{"formula": "hexagonal cobalt (Co)", "sg": "P63/mmc", "case": "(0001) cleavage through a layer of substitutional Ta on Co sites, 4.78 Ta per nm² or 1 per 4 primitive cells of the plane, neutral cell, cut between atomic planes 1.98 Å apart", "xc": "r2SCAN on rescaled PBEsol geometries", "remark": "not checked against measurements", "change in unrelaxed cleavage energy per Ta atom with respect to the pristine crystal [eV]": 0.10, "σ_max of the rigid traction–separation curve (estimated at the PBEsol peak position) [GPa]": 33.6, "relative shift of the maximum traction from the pure-crystal value, estimated at the opening of maximum traction in PBEsol [%]": -3.2}
{"formula": "cubic titanium nitride (TiN)", "sg": "Fm-3m", "case": "(100) cleavage through a layer of substitutional Ta on Ti sites, 2.79 Ta per nm² or 1 per 4 primitive cells of the plane, neutral cell, cut between atomic planes 2.12 Å apart, with Ti and N outermost on both sides", "xc": "r2SCAN+rVV10 on r2SCAN geometries", "remark": "not checked against measurements", "change in unrelaxed cleavage energy per Ta atom with respect to the pristine crystal [eV]": -0.06, "σ_max of the rigid traction–separation curve (estimated at the r²SCAN peak position) [GPa]": 34.3, "peak traction change Δσ_max/σ_max,0 relative to the pure crystal (estimated at the r²SCAN peak opening) [%]": 0.9}